DFT results

At the MACE-MPA-0 (machine-learned potential) level, the neutral Si$_{\mathrm{Nb}}$ defect in tetragonal NbWGeSi$_3$ (P4mm, no. 99) (24-site supercell, all Δμ = 0 relative to the elemental phases) shows a defect formation energy of 3.60 eV.
At the DFT-HSE06 level, the (100) face of tetragonal Pt$_4$Cu$_5$ (I4/mmm, no. 139) (3.9-Å-thick slab) shows a calculated band gap of 0.00 eV.
According to PET-OMAD-S (machine-learned potential), trigonal HfZrBiSb (P$\bar{3}$m1, no. 164) has a bulk modulus of 98 GPa.
According to DFT-r2SCAN, the (110) face of cubic TiW$_2$Mn (F$\bar{4}$3m, no. 216) (6.5-Å-thick slab) (remark: doubtful) has a work function of 4.71 eV.
According to HSE03, the (010) face of monoclinic KCaBrI$_2$ (P2$_1$/m, no. 11) (6.9-Å-thick slab) has a calculated smallest direct gap of 4.246 eV.
According to r²SCAN+rVV10, an atomically thin sheet of monoclinic SnHfSe$_3$ (P2$_1$/m, no. 11) (1L) has a cleavage energy of 0.27 J/m2.
According to DFT-HSE06, the Al$_{\mathrm{Si}}$ defect (6-fold site) in monoclinic Yb$_3$Cu$_4$Si$_4$ (C2/m, no. 12) (1 of 12 replaced) (remark: doubtful: it includes the strain energy of another functional's geometry) has a substitution energy of 0.28 eV.
At the DFT-r2SCAN level, monoclinic ordered MnAl$_{0.75}$Ga$_{2.25}$ (P2/m, no. 10) (remark: doubtful: it includes the strain energy of another functional's geometry) shows an energy of mixing from MnGa3 and MnAl3 in the P42/mnm structure of 22.50 meV/atom.
At the DFT-r2SCAN level, the Pd$_{\mathrm{Ni}}$ defect in tetragonal W$_2$RuNi (P4/mmm, no. 123) (1 of 8 replaced) shows a substitution energy of 0.19 eV.
At the HSE12s level, cubic PtCu$_3$ (Pm$\bar{3}$m, no. 221) shows a density of states within about 0.4 eV of the Fermi level of 0.241 states/eV per atom.
According to r²SCAN+D3(BJ), the (111) face of cubic Ti$_6$Sn$_2$O (Fm$\bar{3}$m, no. 225) (14.3-Å-thick slab) has a surface energy of 2.05 J/m2.
According to DFT (LDA), the neutral C$_{\mathrm{i}}$ defect in trigonal Mg$_3$Y$_3$CuZnGa (P3, no. 143) (27-site supercell, all Δμ = 0 relative to the elemental phases) (remark: doubtful: it includes the strain energy of another functional's geometry) has a defect formation energy of 0.27 eV.